Calculated properties

| Compound | Symmetry | Functional | Remark | ΔE_mix vs. Fm3̄m CsCl and Fm3̄m AgCl [meV/atom] |
|---|---|---|---|---|
| Ag₃CsCl₄ | Pm3̄m, cubic | PBEsol | doubtful: the cell and its end members may not have kept one structure | 265.5 |
| AgCs₃Cl₄ | Pm3̄m, cubic | PBE+D3(BJ) | doubtful: it includes the strain energy of another functional's geometry | 162.5 |